## scandium copper cadmium silicide (Sc$_3$CuCd$_3$Si$_2$) (P$\bar{6}$2m, #189)
WC results
density of states within about 0.4 eV of the Fermi energy: 0.411 states/eV per atom

## L21 AlCu$_2$Hf, Ag dopant on a Cu site, on 1 of 16 sublattice sites
DFT (r2SCAN) results
density of states within about 0.4 eV of the Fermi energy: 0.282 states/eV per atom

## Ti2Si3 (Fmmm), Sb substituting for Si (site 1 of 2), 1 in 18
hybrid DFT (HSE06) results
density of states within about 0.4 eV of the Fermi energy: 0.278 states/eV per atom

## calcium molybdenum oxide (Ca$_6$MoO$_8$) (I4/mmm, #139), Cu dopant on a Ca site, on 1 of 12 sublattice sites
DFT (r2SCAN) results
density of states within about 0.4 eV of the Fermi energy: 0.187 states/eV per atom
spin polarisation near the Fermi level: 95.36 %
net μ$_{spin}$ per cell: 3 μB
largest on-site spin moment: 1.506 μB